PtSSe, sheet, two layers, parallel, Se over Se / GGA-PBE (remark: doubtful) / ionization potential (IP) 5.7 eV